Li2MgSnSe3S in P1, #1 was studied in N12, where its computed energy band gap equals 2.00 eV.
Experimentally, MgTiO3 (R-3) has a band gap of 3.7 eV (geikielite). geikielite (magnesium titanium trioxide) was studied in r2SCAN, where its computed energy band gap equals 4.03 eV.
CsNbO3 (cesium metaniobate) in P4mm, #99 (on the lattice of TlNbO3) was studied in evGW0@PBEsol, where its computed energy band gap equals 3.62 eV.
Within mTASK, ordered NbOI0.5Br1.5 in P1, #1 (+1% uniaxial strain along [010]) is found to have a computed energy band gap of 1.35 eV.